Simulation summary

Compound	Symmetry	Case	Method	Result
ZnCdP₄	Pc	+1.5% shear strain between [010] and [001]	PBEsol	energy relative to the unstrained structure 0.553 meV per atom; shear stress 0.562 GPa
brownmillerite Sr2In2O5	Ima2	+2% uniaxial strain along [001], other dimensions held	PBEsol	energy relative to the unstrained structure 3.192 meV per atom; axial stress under uniaxial loading (tensile positive) 3.284 GPa
gahnite (zinc aluminate)	-	-3% biaxial strain in the (110) plane	optB88-vdW	energy relative to the unstrained structure 21.51 meV per atom; mean in-plane stress (negative in compression) -11.98 GPa
La₃CuSnSe₇	P6₃	+2.4% biaxial strain in the (0001) plane	MACE-MPA-0 (machine-learned potential)	energy relative to the unstrained structure 6.120 meV per atom; mean in-plane stress (negative in compression) 1.592 GPa
ZnTiO₃ (zinc metatitanate)	Cmc2₁	+3% uniaxial strain along [010], other dimensions held	r2SCAN	energy relative to the unstrained structure 6.133 meV per atom; axial stress under uniaxial loading (tensile positive) 5.995 GPa
wurtzite aluminum nitride	-	-1% uniaxial strain along [0001]	r2SCAN	energy relative to the unstrained structure 1.105 meV per atom; axial stress under uniaxial loading (tensile positive) -3.367 GPa
Al₅P₄As	I-4m2	-2.4% uniaxial strain along [100]	GFN1-xTB (tight binding)	energy relative to the unstrained structure 3.969 meV per atom; axial stress under uniaxial loading (tensile positive) -2.510 GPa
Ni₄Sn₅Ge₃	P-43m	+1.6% uniaxial strain along [001]	PBEsol	energy relative to the unstrained structure 1.830 meV per atom; axial stress under uniaxial loading (tensile positive) 2.067 GPa
Al₅BN₆	P31m	+3% uniaxial strain along [0001], other dimensions held	PBEsol	energy relative to the unstrained structure 10.36 meV per atom; axial stress under uniaxial loading (tensile positive) 11.65 GPa
Si (silicon)	Ia-3	+1% biaxial strain in the (111) plane	HSE06	energy relative to the unstrained structure 2.320 meV per atom; mean in-plane stress (negative in compression) 2.098 GPa
Ca2SSe	R-3m	+1.5% biaxial strain in the (0001) plane	rSCAN	energy relative to the unstrained structure 3.521 meV per atom; mean in-plane stress (negative in compression) 1.579 GPa
Li2MgCdBiSb	Pmm2	+1.8% shear strain between [001] and [100]	PBEsol	energy relative to the unstrained structure 0.665 meV per atom; shear stress 0.474 GPa